Computed values

RPBE ΔSCF on r2SCAN+rVV10 geometries predicts that an O atom (in C5O5W; bonded to C; O-C 1.16 Å; one of 4 alike) of the adsorbed product of the step W(CO)6 → W(CO)5* + CO* on bare Pt(111) (coverage 0.94 per nm²) (remark: its lab check passed, but had no case like this; the program warned about the relaxation's electronic state; the product may have lower forms) has a core-level O 1s binding energy (from the Fermi level, calibrated to one measured line) of 530.95 eV.

HSE06 ΔSCF on r2SCAN+rVV10 geometries gives an O atom (in C4H10AlO3; bonded to O and C; accepting an H bond from O) of the adsorbed product of the step O-AlEt2* + O3 → O-AlEt(CH2CH2-OOOH)* (earlier: AlEt3 monomer binds at O-H and loses Et as C2H6) on hydroxylated α-Al2O3(0001), with 15.3 bridging OH per nm² (coverage 0.73 per nm²) (remark: its lab check passed, but had no case like this; the product may have lower forms; less sure, as electrons probably drifted into a level that the hole pulls down) a core-level O 1s binding energy (from the vacuum level of the adsorbate-free surface, calibrated to one measured line) of 538.09 eV and a core-level O 1s binding-energy shift (relative to the substrate's own line) of 3.94 eV.

r2SCAN ΔSCF on r2SCAN+rVV10 geometries predicts that a surface O atom (bonded to 2 Hf; 3.5 Å below the adsorbate-free surface's top heavy atom) beside intact adsorbed AlMe2(OiPr) on fluorinated m-HfO2(-111) at a coverage of 18.3 F atoms nm⁻² (coverage 0.76 per nm²) (remark: its lab check passed, but had no case like this; the surface is metastable, as it has a lower form; a bond of the surface opens) has a core-level O 1s binding energy (from the vacuum level of the adsorbate-free surface, calibrated to one measured line) of 536.83 eV, a core-level O 1s binding-energy shift (relative to the substrate's own line) of -1.01 eV, an initial-state part of the O 1s shift (relative to the substrate's own line) of -0.89 eV and a final-state (screening) part of the O 1s shift (relative to the substrate's own line) of -0.12 eV.

PBEsol ΔSCF on r2SCAN+rVV10 geometries gives an O atom (bonded to C and Si) of intact adsorbed SiMe(OMe)3 on uncovered (111) face of copper (coverage 1.14 per nm²) (remark: its lab check passed, but had no case like this; the hole is probably overscreened in this small cell; a charge-transfer final state, so the main line may lie higher) a core-level O 1s binding energy (from the Fermi level, calibrated to one measured line) of 533.24 eV.

PBEsol ΔSCF on r2SCAN+rVV10 geometries gives an O atom (bonded to O, and to Ge of the surface) of intact adsorbed O2 on adsorbate-free (100) surface of Si0.5Ge0.5 with p(2×2)-ordered tilted dimers (coverage 0.82 per nm²) (remark: one random arrangement of the alloy; at best metastable, as a reacted form is lower; less sure, as electrons probably drifted into a level that the hole pulls down) a core-level O 1s binding energy (from the vacuum level of the adsorbate-free surface, calibrated to one measured line) of 536.05 eV.

PBEsol ΔSCF on r2SCAN+rVV10 geometries gives a surface O atom (bonded to 3 Zr, and to Hf of the adsorbate; 1.0 Å below the adsorbate-free surface's top heavy atom) beside the adsorbed product of the step O-Hf(NEtMe)3* + H2O → O-Hf(NEtMe)2(OH)* + HNEtMe (earlier: Hf(NEtMe)4 binds at O-H and loses NEtMe as HNEtMe) on hydroxylated m-ZrO2(-111) slab with 4.5 bridge-bonded OH per nm² of surface (coverage 0.75 per nm²) (remark: its lab check passed, but had no case like this; the product may have lower forms) a core-level O 1s binding energy (from the vacuum level of the adsorbate-free surface, calibrated to one measured line) of 534.77 eV and a core-level O 1s binding-energy shift (relative to the substrate's own line) of -0.06 eV.

r2SCAN ΔSCF on r2SCAN+rVV10 geometries gives a surface O atom (bonded to 3 Mo, and to Si of the adsorbate; 0.2 Å above the adsorbate-free surface's top heavy atom) beside the adsorbed product of the step SiH3(NiPr2) → SiH3* + NiPr2* on Mo(110) slab with a p(2×1) array of O adatoms in threefold-coordinated hollows (½ monolayer) (coverage 0.89 per nm²) (remark: its lab check passed, but had no case like this; the product may have lower forms) a core-level O 1s binding energy (from the Fermi level, calibrated to one measured line) of 531.70 eV.

PBEsol ΔSCF on r2SCAN+rVV10 geometries gives a surface O atom (bonded to Si, and to W of the adsorbate; 0.1 Å above the adsorbate-free surface's top heavy atom) beside the adsorbed product of the step O-H* + WF6 → O-WF5* + HF on SiO2(10-10) (α-quartz) hydroxylated with 7.6 vicinal silanols per nm² (coverage 0.76 per nm²) (remark: its lab check passed, but had no case like this; the product may have lower forms) a core-level O 1s binding energy (from the vacuum level of the adsorbate-free surface, calibrated to one measured line) of 538.53 eV and a core-level O 1s binding-energy shift (relative to the substrate's own line) of 0.45 eV.

RPBE ΔSCF on r2SCAN+rVV10 geometries gives an O atom (bonded to C; one of 2 alike) of intact adsorbed CoCp(CO)2 on (2×2) phase of fcc-site O on Ir(111) at 1/4 ML coverage (coverage 0.98 per nm²) (remark: its lab check passed, but had no case like this; at best metastable, as a reacted form is lower; a bond of the surface opens) a core-level O 1s binding energy (from the Fermi level, calibrated to one measured line) of 531.12 eV.

PBEsol ΔSCF on r2SCAN+rVV10 geometries predicts that a surface O atom (bonded to 2 H and Ta; donating an H bond to Cl; 2.0 Å below the adsorbate-free surface's top heavy atom) beside reacted HCl (split into Cl (on Ta) and H (on O)) on non-crystalline Ta2O5 carrying 4.7 OH per nm² of surface (coverage 0.79 per nm²) (remark: its lab check passed, but had no case like this; one small patch, and a learned potential made the glass; the surface is metastable, as it has a lower form; other products may be lower) has a core-level O 1s binding energy (from the vacuum level of the adsorbate-free surface, calibrated to one measured line) of 538.64 eV and a core-level O 1s binding-energy shift (relative to the substrate's own line) of 3.30 eV.

PBEsol ΔSCF on r2SCAN+rVV10 geometries gives an O atom (bonded to H and C, and to Cu of the surface; donating an H bond to O) of intact adsorbed EtOH on bare Cu2O(111) surface (coverage 0.81 per nm²) (remark: its lab check passed, but had no case like this; another termination may be more stable; the surface is metastable, as it has a lower form; includes a rearrangement of the slab) a core-level O 1s binding energy (from the vacuum level of the adsorbate-free surface, calibrated to one measured line) of 538.74 eV and a core-level O 1s binding-energy shift (relative to the substrate's own line) of 2.73 eV.

HSE06 ΔSCF on r2SCAN+rVV10 geometries gives a surface O atom (bonded to H and Zn; accepting an H bond from O; 0.6 Å above the adsorbate-free surface's top heavy atom) beside reacted B2H6 (rearranged) on hydroxylated wurtzite ZnO(0001) with a bridging OH density of 5.6 × 10¹⁴ cm⁻² (coverage 0.92 per nm²) (remark: its lab check passed, but had no case like this; the slab has an unscreened polarization field; the slab's own field lowers the top's lines by roughly 0.2 eV against the substrate's; other products may be lower) a core-level O 1s binding energy (from the vacuum level of the adsorbate-free surface, calibrated to one measured line) of 534.29 eV and a core-level O 1s binding-energy shift (relative to the substrate's own line) of 1.17 eV.

PBEsol ΔSCF on r2SCAN+rVV10 geometries gives a surface O atom (bonded to 3 In, and to C of the adsorbate; 0.1 Å above the adsorbate-free surface's top heavy atom) beside intact adsorbed acetic acid on bare bixbyite In2O3(111) (coverage 0.56 per nm²) (remark: at best metastable, as a reacted form is lower) a core-level O 1s binding energy (from the vacuum level of the adsorbate-free surface, calibrated to one measured line) of 535.70 eV and a core-level O 1s binding-energy shift (relative to the substrate's own line) of 0.60 eV.

r2SCAN ΔSCF on r2SCAN+rVV10 geometries predicts that an O atom (bonded to Ru, and to Si of the surface; one of 4 alike) of intact adsorbed RuO4 on (111)-oriented CoSi2 with a bare surface ending in the atomic planes Si, Co, Si (coverage 0.91 per nm²) (remark: its lab check passed, but had no case like this; partly dissociated, with a bond stretched by over 18%; may be in another magnetic state; at best metastable, as a reacted form is lower; a bond of the surface opens) has a core-level O 1s binding energy (from the Fermi level, calibrated to one measured line) of 528.78 eV.

HSE06 ΔSCF on r2SCAN+rVV10 geometries predicts that an O atom (bonded to C, and to Ti of the surface) of intact adsorbed acetylacetone (enol) on anatase TiO2(101) fluorinated to 5.2 terminal and 5.2 bridging F per nm² (coverage 0.86 per nm²) (remark: its lab check passed, but had no case like this; a bond of the surface opens) has a core-level O 1s binding energy (from the vacuum level of the adsorbate-free surface, calibrated to one measured line) of 538.68 eV and a core-level O 1s binding-energy shift (relative to the substrate's own line) of 1.14 eV.

PBEsol ΔSCF on r2SCAN+rVV10 geometries predicts that an O atom (bonded to 2 Si of the surface; one of 2 alike) of reacted RuO4 (split into ClO2Ru (with Cl from the slab, on Si) and 2 × O (on Si)) on Si(111) surface with each outermost Si atom capped by one Cl atom (coverage 0.87 per nm²) (remark: its lab check passed, but had no case like this; other products may be lower) has a core-level O 1s binding energy (from the vacuum level of the adsorbate-free surface, calibrated to one measured line) of 536.69 eV.

PBEsol ΔSCF on r2SCAN+rVV10 geometries predicts that an O atom (in H2O; bonded to 2 H, and to In of the surface; donating an H bond to O) of reacted H2O2 (split into O (on P) and H2O (on In)) on bare InP(110) surface (coverage 0.68 per nm²) (remark: its lab check passed, but had no case like this; other products may be lower) has a core-level O 1s binding energy (from the vacuum level of the adsorbate-free surface, calibrated to one measured line) of 537.51 eV.

PBEsol ΔSCF on r2SCAN+rVV10 geometries gives an O atom (bonded to Ti of the surface; accepting an H bond from N) of reacted O3 (split into HO2 (with H from the slab, on Ti) and O (on Ti)) on TiN(111), with a full layer of NH in the places of the next N (coverage 1.08 per nm²) (remark: its lab check passed, but had no case like this; an idealized termination; other products may be lower) a core-level O 1s binding energy (from the Fermi level, calibrated to one measured line) of 528.84 eV.

PBEsol ΔSCF on r2SCAN+rVV10 geometries gives a surface O atom (bonded to O and 3 La; 2.3 Å below the adsorbate-free surface's top heavy atom; one of 2 alike) beside reacted H2O2 (split into 2 × OH (on La)) on clean (0001) surface of hexagonal La2O3 (coverage 0.83 per nm²) (remark: its lab check passed, but had no case like this; other products may be lower; a little less sure, as it converged slowly) a core-level O 1s binding energy (from the vacuum level of the adsorbate-free surface, calibrated to one measured line) of 536.28 eV.

r2SCAN ΔSCF predicts that an O atom (bonded to 2 Hf at 2.02 to 2.15 Å and 1 Zr at 2.03 Å; 3.1 Å from the defect's centre; 4.2 Å into the orthorhombic Hf0.5Zr0.5O2 from the electrode's outer plane that the polarization points away from) at Si on Zr's site (3.2 Å into the orthorhombic Hf0.5Zr0.5O2 from the electrode's outer plane that the polarization points away from) in a stack of TiN(111)/Hf0.5Zr0.5O2 (orthorhombic)/TiN(111) + 5.6 O/nm² (remark: atoms' shifts narrowly missed their lab check; one small model of the interface; the oxide has a head-to-head domain wall; the oxide's binding energies are probably too high) has a core-level O 1s binding energy (from the Fermi level, calibrated to one measured line) of 531.16 eV.

HSE06 ΔSCF on r2SCAN+rVV10 geometries gives an O atom (bonded to Mo) of intact adsorbed MoO2Cl2 on bare β-Ga2O3 (010) surface (coverage 0.73 per nm²) (remark: its lab check passed, but had no case like this; the surface is metastable, as it has a lower form; at best metastable, as a reacted form is lower; less sure, as electrons probably drifted into a level that the hole pulls down) a core-level O 1s binding energy (from the vacuum level of the adsorbate-free surface, calibrated to one measured line) of 537.09 eV and a core-level O 1s binding-energy shift (relative to the substrate's own line) of 0.80 eV.

PBEsol ΔSCF on r2SCAN+rVV10 geometries gives a surface O atom (bonded to H and Sn, and to Ga of the adsorbate; level with the adsorbate-free surface's top heavy atom; one of 2 alike) beside the adsorbed product of the step O-H* + O-GaMe2* → (O)2GaMe* + CH4 (earlier: GaMe3 binds at O-H and loses Me as CH4) on hydroxylated rutile SnO2(110), 4.7 OH_t and 4.7 OH_b per nm² (coverage 0.78 per nm²) (remark: its lab check passed, but had no case like this; the product may have lower forms) a core-level O 1s binding energy (from the vacuum level of the adsorbate-free surface, calibrated to one measured line) of 537.27 eV and a core-level O 1s binding-energy shift (relative to the substrate's own line) of 1.33 eV.

RPBE ΔSCF on r2SCAN+rVV10 geometries predicts that an O atom (in C3H7O; bonded to C, and to 3 Ta of the surface) of reacted iPrOH (split into C3H7O (on Ta) and H (on Ta)) on bare Ta(110) (coverage 0.81 per nm²) (remark: other products may be lower) has a core-level O 1s binding energy (from the Fermi level, calibrated to one measured line) of 532.18 eV.

HSE06 ΔSCF on r2SCAN+rVV10 geometries predicts that an O atom (in CHO2; bonded to C, and to Y of the surface) of reacted HCOOH (split into CHO2 (on Y) and H (on O)) on fluorinated (111) surface of cubic bixbyite Y2O3 with 3.1 bridging F atoms per nm² (coverage 0.52 per nm²) (remark: its lab check passed, but had no case like this; other products may be lower) has a core-level O 1s binding energy (from the vacuum level of the adsorbate-free surface, calibrated to one measured line) of 537.02 eV and a core-level O 1s binding-energy shift (relative to the substrate's own line) of 3.10 eV.